Simulation summary

Q: What does PBEsol give for a neutral yttrium-on-tellurium antisite (YTe) (site 1 of 2) in Y4IrTe3 (yttrium iridium telluride) (Cmmm) (32-atom cell, from the pure elements)?
A: The formation energy is 4.86 eV.

Q: What does r²SCAN+rVV10 give for a neutral gallium-on-copper antisite (GaCu) in Pd6CuGa intermetallic (P4/mmm) (32-atom cell, from the pure elements)?
A: The formation energy is -1.48 eV.

Q: What does r2SCAN give for a neutral La vacancy (next to 10 La, 3 Sb and 2 Sn) in La10Sn3Sb3 (P-62m) (32-atom cell, from the pure elements)?
A: The formation energy is 2.32 eV.

Task: estimate the PET-OMat-S (machine-learned potential) result for a neutral iodine vacancy defect (VI) (site 4 of 4) in tellurium tetraiodide (P-1) (30-atom cell, I-rich) (remark: doubtful: it includes the strain energy of another functional's geometry).
Answer: formation energy 0.95 eV